Computed values

Task: estimate the r²SCAN result for tetragonal Ho4PdZn3 [P4/mmm].
Answer: volumetric mass density 9.27 g cm⁻³, energy above the lowest-energy combination of other phases 0 meV/atom and DOS at the Fermi level 0.70 per eV per atom

Q: What does r²SCAN give for orthorhombic Ba2PtAu [Amm2]?
A: The volumetric mass density is 8.78 g cm⁻³, the energy above the lowest-energy combination of other phases is 14 meV/atom, the atomisation energy per atom is 4.12 eV/atom and the DOS at the Fermi level is 0.54 per eV per atom.

Task: estimate the r2SCAN+rVV10 result for hexagonal La3CuSiSe7 [P6_3].
Answer: volumetric mass density 5.81 g cm⁻³, energy above the lowest-energy combination of other phases -58 meV/atom and atomisation energy per atom 5.08 eV/atom
As measured, it has a density of 5.836 g/cm³ (hexagonal, calculated from X-ray cell).

Q: What does r²SCAN give for triclinic K2GeSe3 [P-1]?
A: The volumetric mass density is 3.36 g cm⁻³, the energy above the lowest-energy combination of other phases is -14 meV/atom and the atomisation energy per atom is 3.21 eV/atom.
Measurements on it find a density of 3.48 g/cm³ (triclinic, directly measured density).

Task: estimate the r²SCAN result for wurtz-kesterite Cu2ZnSnS4.
Answer: volumetric mass density 4.60 g cm⁻³, energy above the lowest-energy combination of other phases 9 meV/atom and atomisation energy per atom 3.61 eV/atom
In the lab, Cu2ZnSnS4 (tetragonal) shows a density of 4.49 g/cm³ (directly measured).

Task: estimate the r²SCAN result for langasite-type La3Ga5ZrO14.
Answer: volumetric mass density 5.82 g cm⁻³, energy above the lowest-energy combination of other phases 4 meV/atom and atomisation energy per atom 5.98 eV/atom

Task: estimate the r²SCAN result for monoclinic InGaSnO5 [P2/m].
Answer: volumetric mass density 6.20 g cm⁻³, energy above the lowest-energy combination of other phases 15 meV/atom and atomisation energy per atom 4.76 eV/atom

Task: estimate the r²SCAN result for monoclinic GeSiS3 [P2_1/c].
Answer: volumetric mass density 2.65 g cm⁻³, energy above the lowest-energy combination of other phases 32 meV/atom and atomisation energy per atom 4.03 eV/atom

Q: What does r²SCAN give for hexagonal HfMoN2 [P6_3/mmc]?
A: The volumetric mass density is 11.51 g cm⁻³, the energy above the lowest-energy combination of other phases is 401 meV/atom, the atomisation energy per atom is 6.27 eV/atom and the DOS at the Fermi level is 0.73 per eV per atom.

Q: What does r²SCAN give for orthorhombic Ga4As2O9 [Pbam]?
A: The volumetric mass density is 5.15 g cm⁻³, the energy above the lowest-energy combination of other phases is 11 meV/atom and the atomisation energy per atom is 4.65 eV/atom.

Q: What does r²SCAN give for monoclinic SrWN3 [P2_1/c]?
A: The volumetric mass density is 7.00 g cm⁻³, the energy above the lowest-energy combination of other phases is 85 meV/atom and the atomisation energy per atom is 5.62 eV/atom.

Q: What does r2SCAN+rVV10 give for orthorhombic CdZn2Te3 [Imm2]?
A: The volumetric mass density is 5.76 g cm⁻³, the energy above the lowest-energy combination of other phases is 6 meV/atom and the atomisation energy per atom is 2.56 eV/atom.